First-principles data

| formula | symmetry | system | method | remark | Ea = E_f + Em for diffusion in the ab plane mediated by Nb antisite-vacancy pairs at 300 °C, effective value [eV] |
|---|---|---|---|---|---|
| tetragonal NbAl3 | I4/mmm, tetragonal | off-stoichiometric, +0.2 at.% Nb, Strukturbericht D0_22 | r²SCAN + dilute-defect thermodynamics | this method missed its lab check on diffusion in compounds; uses lower magnetic states in which it wasn't relaxed | 2.70 |